Computed values

* monoclinic ZrO₂, gallium atom occupying a zirconium lattice site neighboring a vacant oxygen site, charge -1, on the O site with 3 Zr at 2.05 to 2.16 Å, atom: Zr with 6 O at 2.00 to 2.26 Å, 2.2 Å from the defect: HSE06 ΔSCF on r2SCAN geometries (remark: such values missed their lab check, which had only other elements) Zr 3d core-level binding energy shift from the defect-free crystal -0.48 eV
* ordered Hf₀.₅Zr₀.₅O₂ (space group Pc), vacant zirconium site, polar orthorhombic phase, Hf and Zr in alternate (001) planes, charge -2, atom: Zr with 6 O at 2.00 to 2.27 Å, 3.8 Å from the defect: r2SCAN ΔSCF (remark: such values missed their lab check, which had only other elements) Zr 3d core-level binding energy shift from the defect-free crystal -0.20 eV, initial-state contribution to the Zr 3d core-level shift relative to the perfect crystal -0.20 eV, core-hole screening component of the zirconium 3d XPS chemical shift vs. the defect-free crystal 0.00 eV
* amorphous ZrO₂ film on amorphous Al₂O₃, Zr atom (bonded to 5 O at 1.99 to 2.32 Å; 2.3 Å from the defect's centre; 2.0 Å into the amorphous ZrO2 from the interface) at an O vacancy (charge +2; 3.1 Å into the amorphous ZrO2 from the interface) in a stack: HSE06 ΔSCF (remark: atoms' shifts narrowly missed their lab check; one small model of the interface; includes a wider rearrangement of the stack) Zr 3d binding energy shift relative to the average inside the defect-free amorphous ZrO₂ 0.99 eV
* amorphous SiO₂ with an orthorhombic Hf₀.₅Zr₀.₅O₂(100) overlayer, Zr atom (bonded to 6 O at 2.01 to 2.53 Å; 2.0 Å from the defect's centre; 3.7 Å into the orthorhombic Hf0.5Zr0.5O2 from the interface) at an O vacancy (charge 0; 3.0 Å into the orthorhombic Hf0.5Zr0.5O2 from the interface) in a stack: r2SCAN ΔSCF on HSE06 geometries (remark: atoms' shifts narrowly missed their lab check; one small model of the interface; the alloy is an ordered stand-in) Zr 3d binding energy shift with respect to the same atom without the defect -1.16 eV
* amorphous ZrO₂ capacitor with TiN(001) electrodes and 5.2 excess O atoms per nm², Zr atom (bonded to 7 O at 2.05 to 2.29 Å; 3.6 Å into the amorphous ZrO2 from the electrode's outer plane) in a stack: r2SCAN ΔSCF (remark: atoms' shifts narrowly missed their lab check; one small model of the interface; the shift's zero is unsure by a few tenths of an eV) Zr 3d binding energy shift relative to the average in amorphous ZrO₂ at 3 to 5.5 Å from the metal -0.23 eV